At the r²SCAN+SOC level, RuAl3 in Cmcm, orthorhombic shows a density of states within about 0.2 eV of the Fermi level of 0.337 states/eV per atom.
At the DFT (PBEsol) level, SrMgZn2 in Amm2 shows a density of states within about 0.2 eV of the Fermi level of 0.538 states/eV per atom, a mean Fermi velocity of 5.618 10⁵ m/s, a shear modulus (Hill average) of 14.22 GPa, a Young's modulus (Hill average) of 37.24 GPa, a Drude plasma energy (mean over directions) of 4.927 eV and a resistivity times mean free path, ρλ (mean over directions) of 14.31 10⁻¹⁶ Ω m².
At the r²SCAN+D4 level, Si3C2 in Cm (+1.6% biaxial strain in the (001) plane, other dimensions held) shows a density of states within about 0.2 eV of the Fermi level of 0.143 states/eV per atom.
According to DFT (r2SCAN), Sr2K2NiO2S2 in I4/mmm, tetragonal has a density of states within about 0.2 eV of the Fermi level of 0.129 states/eV per atom, a spin polarisation near the Fermi level of -65.49 % and a largest spin moment on one atom of 1.620 μB.
According to r²SCAN+D3(BJ), hcp Mg in P63/mmc has a density of states within about 0.2 eV of the Fermi level of 0.350 states/eV per atom, a mean Fermi velocity of 9.304 10⁵ m/s, a Drude plasma energy (mean over directions) of 7.320 eV, a Drude plasma energy (in the basal plane) of 7.181 eV, a Drude plasma energy (along c) of 7.590 eV and a resistivity times mean free path, ρλ (mean over directions) of 10.49 10⁻¹⁶ Ω m².
According to DFT (LDA), BaRuZnGe2 in I-4m2 has a density of states within about 0.2 eV of the Fermi level of 0.586 states/eV per atom.
According to DFT (r2SCAN), Ti2Ru4IrAl3 in P4mm, tetragonal has a density of states within about 0.2 eV of the Fermi level of 0.438 states/eV per atom.
At the DFT (r2SCAN) level, rock-salt niobium monocarbide in Fm-3m, cubic (+2% (110) biaxial strain) shows a density of states within about 0.2 eV of the Fermi level of 0.365 states/eV per atom, a mean Fermi velocity of 8.129 10⁵ m/s, a Drude plasma energy (mean over directions) of 7.481 eV, a resistivity times mean free path, ρλ (mean over directions) of 7.304 10⁻¹⁶ Ω m² and a mean in-plane stress, positive in tension of 11.71 GPa.
At the WC level, CaTaP2 in R-3m, rhombohedral shows a density of states within about 0.2 eV of the Fermi level of 0.524 states/eV per atom and a mean Fermi velocity of 4.321 10⁵ m/s.
According to hybrid DFT (HSE06), ZrCuAg2 in I-4m2, tetragonal has a density of states within about 0.2 eV of the Fermi level of 0.691 states/eV per atom and a mean Fermi velocity of 4.657 10⁵ m/s.
According to rVV10, Hf3S2SeTe3 in R3 (-3% biaxial strain in the (0001) plane, other dimensions held) has a density of states within about 0.2 eV of the Fermi level of 0.303 states/eV per atom, an energy relative to the unstrained cell of 18.67 meV/atom and a mean in-plane stress, positive in tension of -3.806 GPa.
According to DFT (r2SCAN), TiTaMnNi in F-43m (-0.5% biaxial strain in the (001) plane) has a density of states within about 0.2 eV of the Fermi level of 1.097 states/eV per atom, a mean Fermi velocity of 2.843 10⁵ m/s, an energy relative to the unstrained cell of 0.548 meV/atom and a mean in-plane stress, positive in tension of -1.290 GPa.